* gaseous SiHFClI, name: chlorofluoroiodosilane: ωB97M-V//ωB97X-D3(BJ) Si-centred 3p character of the orbital holding the additional electron in the structurally relaxed anion 29 %, I-centred 5p character of the orbital holding the additional electron in the structurally relaxed anion 26 %, Si-centred 3s character of the orbital holding the additional electron in the structurally relaxed anion 22 %, Cl-centred 3p character of the orbital holding the additional electron in the structurally relaxed anion 12 %, fraction of the relaxed anion's excess-electron orbital outside the occupied free-atom shells 4 %, RMS radius of the excess-electron orbital in the relaxed anion 2.3 Å
* gaseous SiCl2(NiPr2), name: dichloro(diisopropylamido)silicon: ωB97M-V//ωB97X-D3(BJ) Si-centred 3p character of the orbital holding the additional electron in the structurally relaxed anion 37 %, Si-centred 3s character of the orbital holding the additional electron in the structurally relaxed anion 29 %, Cl-centred 3p character of the orbital holding the additional electron in the structurally relaxed anion 21 %, RMS radius of the excess-electron orbital in the relaxed anion 1.9 Å
* gaseous Si(CF3)Cl, name: chloro(trifluoromethyl)silicon: ωB97M-V//ωB97X-D3(BJ) Si-centred 3p character of the orbital holding the additional electron in the structurally relaxed anion 85 %, Cl-centred 3p character of the orbital holding the additional electron in the structurally relaxed anion 8 %, RMS radius of the excess-electron orbital in the relaxed anion 1.9 Å
* gaseous SiH3, name: silyl radical: ωB97M-V//ωB97X-D3(BJ) Si-centred 3p character of the orbital holding the additional electron in the structurally relaxed anion 74 %, Si-centred 3s character of the orbital holding the additional electron in the structurally relaxed anion 18 %, H-centred 1s character of the orbital holding the additional electron in the structurally relaxed anion 7 %, RMS radius of the excess-electron orbital in the relaxed anion 1.8 Å
* gaseous SiH(OMe), name: hydrido(methoxo)silicon: ωB97M-V//ωB97X-D3(BJ) Si-centred 3p character of the orbital holding the additional electron in the structurally relaxed anion 88 %, O-centred 2p character of the orbital holding the additional electron in the structurally relaxed anion 6 %, fraction of the relaxed anion's excess-electron orbital outside the occupied free-atom shells 4 %, RMS radius of the excess-electron orbital in the relaxed anion 2.3 Å
* gaseous SiH2(tBu), name: (tert-butyl)dihydridosilicon: ωB97M-V//ωB97X-D3(BJ) Si-centred 3p character of the orbital holding the additional electron in the structurally relaxed anion 71 %, Si-centred 3s character of the orbital holding the additional electron in the structurally relaxed anion 17 %, H-centred 1s character of the orbital holding the additional electron in the structurally relaxed anion 6 %, C-centred 2p character of the orbital holding the additional electron in the structurally relaxed anion 4 %, RMS radius of the excess-electron orbital in the relaxed anion 1.9 Å
* gaseous SiPhCl2, name: dichloro(phenyl)silicon: ωB97M-V//ωB97X-D3(BJ) Si-centred 3p character of the orbital holding the additional electron in the structurally relaxed anion 41 %, Si-centred 3s character of the orbital holding the additional electron in the structurally relaxed anion 26 %, Cl-centred 3p character of the orbital holding the additional electron in the structurally relaxed anion 19 %, C-centred 2p character of the orbital holding the additional electron in the structurally relaxed anion 7 %, RMS radius of the excess-electron orbital in the relaxed anion 1.9 Å
* gaseous SiH3(OCH2CF3), name: (2,2,2-trifluoroethoxy)silane: ωB97M-V//ωB97X-D3(BJ) (remark: the ion is at best metastable) Si-centred 3p character of the orbital holding the additional electron in the structurally relaxed anion 57 %, H-centred 1s character of the orbital holding the additional electron in the structurally relaxed anion 12 %, Si-centred 3s character of the orbital holding the additional electron in the structurally relaxed anion 12 %, O-centred 2p character of the orbital holding the additional electron in the structurally relaxed anion 9 %, fraction of the relaxed anion's excess-electron orbital outside the occupied free-atom shells 7 %, RMS radius of the excess-electron orbital in the relaxed anion 2.0 Å